DFT results

compound  symmetry  functional  result
orthorhombic MgInI3  Cmcm  HSE  calculated band gap 3.11 eV
triclinic Hf7MoO16  P1  r²SCAN  density 10.04 g/cm³; energy above competing phases 51 meV/atom; cohesive energy 7.52 eV/atom
triclinic Ti7Si(CO3)16  P-1  r2SCANh  calculated band gap 3.34 eV
cubic Sc3TlB  Pm-3m  r²SCAN  shear modulus 61 GPa; Young's modulus 147 GPa